At the DD-r2SCANH level, AgScS$_2$ [P-42$_1$m] shows a theoretical VBM–CBM gap of 1.56 eV.
At the LDA level, Pt$_3$BaSi$_2$ [P6/mmm] shows a theoretical VBM–CBM gap of 0.00 eV.
According to r2SCAN, Ag$_2$CuSr$_3$As$_3$ [R32] has a lattice parameter along the a axis of 7.617 Å, a unit-cell parameter c of 13.10 Å, a mass density of 5.805 g/cm3, a mean nearest-neighbour (NN) spacing of 2.744 Å, a minimum distance from Ag to its nearest neighbors of 2.608 Å and a longest Ag–X distance (X = first-shell neighbor) of 2.608 Å.
At the PBEsol level, V$_2$S$_3$ (divanadium trisulfide) [R-3c] (pressure: 2 GPa) shows a V/N of 14.7 A^3/atom.
According to r2SCAN, AuAsO$_2$ [P2$_1$/m] (remark: doubtful: it relaxed to a cell whose proportions differ from the given one's by over 8%) has an electron band mass of 0.63 m_0.
According to SevenNet-0 (machine-learned potential), GaAl$_7$Ca$_2$O$_{14}$ [P1] has a V/N of 12.9 A^3/atom.
At the HSE06 level, WTa$_3$ [Pm-3n] shows a V/N of 17.8 A^3/atom.
At the HSE06+D3(BJ) level, Pt$_2$HfSe$_5$Te [P3m1] (-2.4% biaxial strain parallel to (0001), zero out-of-plane strain) shows a theoretical minimum direct band gap of 1.248 eV.
According to LDA, Sb$_2$SSe$_2$ [C2/m] has an electron band mass of 0.14 m_0.
At the r2SCAN+rVV10 level, W$_4$Se$_5$Te$_3$ [P3m1] (remark: without LO-TO splitting) shows a highest Γ-point phonon frequency of 301 1/cm.
According to HSE06+D3(BJ), Sc$_4$SSe$_3$Te$_2$ [R3m] has a theoretical minimum direct band gap of 1.906 eV and a harmonic mean of the directional hole effective masses of 0.432 m_0.
According to PBEsol, Mn$_3$CrTa$_2$ [R-3m] has a DOS within ~0.4 eV of E$_F$ of 1.248 states/eV per atom, a spin polarisation near the Fermi level of 8.41 %, a Hill-averaged shear modulus G$_H$ of 91.20 GPa, an E$_{VRH}$ of 243.8 GPa, a single-crystal elastic constant C11 of 379.0 GPa and a single-crystal elastic constant C12 of 182.3 GPa.
At the TM level, HfNb2N [P4/nmm] shows a ΔH$_f$ of -0.89 eV atom⁻¹.
According to HSE06, Ti3Pt2PdCu2Al [Amm2] has a DOS within ~0.2 eV of E$_F$ of 0.615 states/eV per atom.
According to PET-MAD-S 1.6 (machine-learned potential), Y$_2$Zn [P4/mmm] (remark: without LO-TO splitting) has a highest Γ-point phonon frequency of 148 1/cm.
At the PBEsol level, MgBa$_2$S$_3$ [P-3m1] shows a Debye temperature Θ$_D$ from the average sound velocity of 261.1 K.